First-principles data

In$_2$GaP$_2$As (space group Cm, No. 8) | DFT (r2SCAN) | theoretical energy band gap: 0.84 eV